crystal; space group; system; functional; calculated Eg [eV]
Pt2Au3; R-3m; +2% biaxial strain in the (0001) plane, other dimensions held; HSE06; 0.0